Within r2SCAN, interstitial Br in PtAl2 in Fm-3m (most stable site, Br takes a site of Pt and pushes that atom out, Br next to 8 Al and 1 Pt, host Pt displaced off the lattice sites, Br taken from Br2 gas) (remark: not checked against measurements; the lowest interstitial has a host atom off its site, which may take a high barrier to reach; in the undisturbed crystal it would dissolve less, bind to vacancies much more strongly and perhaps move faster) is found to have a solution energy without ZPE correction of 1.10 eV and an E_sol (with ZPE) of 1.11 eV.
Within optB86b-vdW on r²SCAN geometries, Cr on Ni's site in NiSi in Pnma (rich limits set by the pure elements or spontaneous vacancies, ignoring other compounds) (remark: not checked against measurements) is found to have a defect formation energy of dissolved Cr, Ni-rich chemical potentials, bulk Cr reference of 1.18 eV and a defect formation energy of dissolved Cr, Si-rich chemical potentials, bulk Cr reference of 0.20 eV.